Simulation summary

With GGA-PBEsol, we obtain for tetragonal FeNi6Rh in P4/mmm a density of states within about 0.4 eV of the Fermi level of 1.284 states/eV per atom, a spin polarisation near the Fermi level of -47.57 % and a largest spin moment on one atom of 2.891 μB.

With r²SCAN, we obtain for SnSi3 in C2/m a density of states within about 0.4 eV of the Fermi level of 0.147 states/eV per atom.

Calculations on In3P2Sb in I-4m2 with SevenNet-0 (machine-learned potential) yield a volume of 29.6 Å³/atom.

Calculations on trigonal BC2Ga3Ni9 in P-3m1 with r²SCAN+rVV10 yield a calculated band gap of 0.00 eV.

With r²SCAN, we obtain for monoclinic Ni7Zn3 (110) in C2/m (film thickness 10.3 Å) (remark: doubtful) a work function of 4.59 eV.

With GGA-PBEsol, we obtain for the (100) surface of MgZnS2 in Pmn21 (11.7 Å film) an electron affinity of 3.34 eV.

With r²SCAN, we obtain for the (010) surface of ZrRhAs in Pnma (3.9 Å film) a mean distance to the nearest neighbour of 2.530 Å, a distance between the film's outermost nuclei of 2.685 Å and a shortest distance between two atoms of 2.502 Å.

Calculations on Mn_B in chalcopyrite BCuS2 (1 out of 8) with GGA-PBEsol yield a net spin moment of the cell of 4 μB and a largest spin moment on one atom of 3.344 μB.

With GGA-PBEsol, we obtain for Cu2Sn3Pb in Pn-3m (remark: doubtful) a density of states within about 0.4 eV of the Fermi level of 0.527 states/eV per atom and an energy of mixing from CuSn2 and CuPb2 in the Fm-3m structure of 11.93 meV/atom.

With GGA-PBEsol, we obtain for cubic Li2SiZn (110) in F-43m (film thickness 8.5 Å) a surface energy of 0.81 J/m2.

With GGA-PBEsol, we obtain for monoclinic InLuSeTe in Cm a volume of 29.3 Å³/atom.

With r²SCAN, we obtain for monoclinic MoNb8W2 (100) in C2/m (film thickness 11.5 Å) (remark: doubtful: it includes the strain energy of another functional's geometry) a surface energy of 3.05 J/m2.

With SevenNet-l3i5 (machine-learned potential), we obtain for a neutral Hf vacancy (site 1 of 3) in Hf5ZrC2N4 in P-3m1 (36-atom cell, from the pure elements) a defect formation energy of 2.65 eV.

Calculations on monoclinic CrF4Na2 (010) in P21/c (film thickness 9.4 Å) with SCAN+rVV10 (remark: doubtful: it includes the strain energy of another functional's geometry) yield a surface energy of 0.53 J/m2.

With vdW-DF-cx, we obtain for tetragonal Ni2PSiY in I4mm an elastic constant C33 of 262.2 GPa, an elastic constant C44 of 107.0 GPa, a Poisson's ratio (Hill average) of 0.264, a longitudinal speed of sound in a polycrystal of 6.643 km/s, a transverse speed of sound in a polycrystal of 3.760 km/s and an elastic Debye temperature of 512.9 K.

Calculations on tetragonal Au2BiY2 (100) in P4/mbm (film thickness 11.8 Å) with HSE12 yield a work function of 3.62 eV.

With SevenNet-0+D3(BJ) (machine-learned potential), we obtain for ZrTeSe4 in P2/m a bulk modulus of 23 GPa.

Calculations on RuPd2O6 in P-31m with r²SCAN+rVV10 yield a net moment of 0.22 μB/atom.

Calculations on S substituting for Br in Ba2HgO2Br2 in C2/m (1 in 8) with WC yield a net spin moment of the cell of 1 μB and a largest spin moment on one atom of 0.607 μB.

With r²SCAN, we obtain for Mg4LaY in F-43m a lattice constant a of 8.669 Å.

With GGA-PBEsol, we obtain for hexagonal HfW2 in P63/mmc a density of states within about 0.4 eV of the Fermi level of 0.524 states/eV per atom.

Calculations on Zn_In in a sheet of GaInTe2 (1 out of 9) with r²SCAN (remark: doubtful) yield an electron affinity of 5.43 eV.

With MACE-MPA-0 (machine-learned potential), we obtain for orthorhombic CoCr5 in Cmmm a shear modulus (Hill average) of 100.8 GPa, a Young's modulus (Hill average) of 252.6 GPa, a Poisson's ratio (Hill average) of 0.253, a longitudinal speed of sound in a polycrystal of 6.319 km/s, a transverse speed of sound in a polycrystal of 3.633 km/s and an elastic Debye temperature of 531.3 K.

With HISS, we obtain for La_Ba (site 2 of 2) in monoclinic Ba2MnO3 in C2/c (1 out of 8) (remark: not the ground state) a calculated gap between filled and empty levels of 1.168 eV, a net spin moment of the cell of 19 μB and a largest spin moment on one atom of 4.167 μB.